Simulation summary

We ran PET-MAD-S 1.6 (machine-learned potential) on rhombohedral HgZn4SSe4 (R3m, No. 160) and found that its minimum optical phonon frequency ω_min at the Γ point (imaginary modes negative) is 23.31 1/cm. We ran HSE06 on cubic Ca6Ga2O (Fm-3m, No. 225) and found that its minimum optical phonon frequency ω_min at the Γ point (imaginary modes negative) is -57.88 1/cm. When monoclinic Ba2Ca2Zn2AsPBi2 (Cm, No. 8) is calculated with MACE-MPA-0+D3(BJ) (machine-learned potential), the minimum optical phonon frequency ω_min at the Γ point (imaginary modes negative) is 44.64 1/cm. When Hf2Sn3S4Se6 (P3m1) is calculated with PET-OMat-S+D3(BJ) (machine-learned potential), the minimum optical phonon frequency ω_min at the Γ point (imaginary modes negative) is 10.14 1/cm. When monoclinic LaAuSe2 (Pc, No. 7) is calculated with MACE-MPA-0+D3(BJ) (machine-learned potential), the minimum optical phonon frequency ω_min at the Γ point (imaginary modes negative) is 16.52 1/cm. We ran HSE06 on orthorhombic Hf3Rh (Cmcm, No. 63) and found that its minimum optical phonon frequency ω_min at the Γ point (imaginary modes negative) is 32.06 1/cm. We ran MACE-MPA-0 (machine-learned potential) on tetragonal Al2NiCu2 (I4/mmm, No. 139) and found that its minimum optical phonon frequency ω_min at the Γ point (imaginary modes negative) is 132.7 1/cm. We ran PET-OMat-S (machine-learned potential) on tetragonal Nb4Mn (I4/m, No. 87) and found that its minimum optical phonon frequency ω_min at the Γ point (imaginary modes negative) is 143.5 1/cm. We ran PET-OMat-S (machine-learned potential) on tetragonal ScTiMn2 (P4/mmm, No. 123) and found that its minimum optical phonon frequency ω_min at the Γ point (imaginary modes negative) is 149.2 1/cm. When tetragonal Hf3Mn3Ru4Ir2 (P4/mmm, No. 123) is calculated with PBEsol, the minimum optical phonon frequency ω_min at the Γ point (imaginary modes negative) is 89.64 1/cm. We ran vdW-DF2 on FrLi3S2 (P-3m1) and found that its minimum optical phonon frequency ω_min at the Γ point (imaginary modes negative) is -36.69 1/cm. When tetragonal Sr2Ca2Sb2Se (I4/mmm, No. 139) is calculated with WC, the minimum optical phonon frequency ω_min at the Γ point (imaginary modes negative) is 15.60 1/cm. When tetragonal ZrNbNi2Si4 (P4mm, No. 99) is calculated with PET-OMat-S (machine-learned potential), the minimum optical phonon frequency ω_min at the Γ point (imaginary modes negative) is 139.6 1/cm. When rhombohedral Mg2Cd3S3Se2 (R3m, No. 160) is calculated with PET-OMat-S (machine-learned potential), the minimum optical phonon frequency ω_min at the Γ point (imaginary modes negative) is 28.63 1/cm. When monoclinic ordered As2S1.5Te1.5 (Cm, No. 8) is calculated with PET-OMat-S+D3(BJ) (machine-learned potential), the minimum optical phonon frequency ω_min at the Γ point (imaginary modes negative) is 14.13 1/cm. When orthorhombic Ta3Mo5 (Imm2, No. 44) is calculated with PBEsol, the minimum optical phonon frequency ω_min at the Γ point (imaginary modes negative) is 93.20 1/cm. When tetragonal CdPb4Te5 (I4/mmm, No. 139) is calculated with PBEsol, the minimum optical phonon frequency ω_min at the Γ point (imaginary modes negative) is -39.12 1/cm. When trigonal Li2SnBr6 (P-31m, No. 162) is calculated with rev-vdW-DF2, the minimum optical phonon frequency ω_min at the Γ point (imaginary modes negative) is 60.31 1/cm. When Zn3Mg3Se2Te4 (Cm) is calculated with SevenNet-l3i5 (machine-learned potential), the minimum optical phonon frequency ω_min at the Γ point (imaginary modes negative) is 40.83 1/cm. We ran MACE-MPA-0 (machine-learned potential) on TiNi2Si6 (Immm) and found that its minimum optical phonon frequency ω_min at the Γ point (imaginary modes negative) is 98.42 1/cm. We ran MACE-MPA-0 (machine-learned potential) on tetragonal Rh8Li3ZnGe4 (I4/mmm, No. 139) and found that its minimum optical phonon frequency ω_min at the Γ point (imaginary modes negative) is 91.77 1/cm. When orthorhombic ZrNbMo2Si2 (Pmn2_1, No. 31) is calculated with PBEsol, the minimum optical phonon frequency ω_min at the Γ point (imaginary modes negative) is 125.0 1/cm. When cubic PbSrInSbO6 (F-43m, No. 216) is calculated with MACE-MPA-0 (machine-learned potential), the minimum optical phonon frequency ω_min at the Γ point (imaginary modes negative) is -178.7 1/cm. When C2H6Cd (P21/c) is calculated with r2SCAN+D3(BJ), the minimum optical phonon frequency ω_min at the Γ point (imaginary modes negative) is 24.24 1/cm.